Simulation summary

At the rev-vdW-DF2 level, a sheet of WMoSe3Te (space group Pmn21) (2 layers) (remark: doubtful) shows a hole mass (harmonic mean over directions) of 2.052 m_e.